BaHf(BO3)2 (R-3, No. 148)
functional: r²SCAN, quasi-harmonic to first order
mean linear thermal expansion at 300 K by r2SCAN: 4.5 10⁻⁶/K
mean linear thermal expansion from 300 to 1000 K by r2SCAN: 5.6 10⁻⁶/K
mean Grüneisen parameter at 300 K by r2SCAN: 0.55